Relaxed structures from a DFT study of a free-standing 1.83 nm thick (101) film of Al3Ti (I4/mmm); D022 structure, 21 atomic layers, both faces Al-terminated and cut 0.87 Å above the next Al layer

They can include metastable forms, forms that only their symmetry keeps from distorting, and reference structures, such as a clean host or a free molecule. Many lattices were held, and may come from another functional.

A film (16 Al and 5 Ti atoms), relaxed in PBEsol:
21
Lattice="3.8223 0 0 1.9111 4.6853 0 0 0 32.4" pbc="T T F"
Al 3.822 2.67 7.649
Al 1.911 4.377 8.355
Ti 1.911 1.547 9.214
Al 3.822 3.522 10.149
Al 3.822 0.795 10.982
Al 1.911 2.718 11.857
Ti 3.822 4.678 12.72
Al 3.822 1.943 13.6
Al 1.911 3.9 14.463
Al 1.911 1.165 15.33
Ti 3.822 3.118 16.2
Al 3.822 0.386 17.07
Al 1.911 2.337 17.937
Al 3.822 4.294 18.8
Ti 3.822 1.559 19.68
Al 1.911 3.518 20.543
Al 1.911 0.756 21.418
Al 3.822 2.715 22.251
Ti 3.822 0.004 23.186
Al 1.911 1.859 24.045
Al 3.822 3.567 24.751

A film (16 Al and 5 Ti atoms), relaxed in r2SCAN:
21
Lattice="3.8223 0 0 1.9111 4.6853 0 0 0 32.4" pbc="T T F"
Al 3.822 2.718 7.633
Al 1.911 4.375 8.351
Ti 1.911 1.549 9.189
Al 3.822 3.517 10.141
Al 3.822 0.791 10.97
Al 1.911 2.714 11.849
Ti 3.822 4.675 12.715
Al 3.822 1.941 13.593
Al 1.911 3.901 14.46
Al 1.911 1.164 15.33
Ti 3.822 3.118 16.2
Al 3.822 0.387 17.07
Al 1.911 2.336 17.94
Al 3.822 4.295 18.807
Ti 3.822 1.562 19.685
Al 1.911 3.522 20.551
Al 1.911 0.76 21.43
Al 3.822 2.719 22.259
Ti 3.822 0.002 23.211
Al 1.911 1.862 24.049
Al 3.822 3.518 24.767
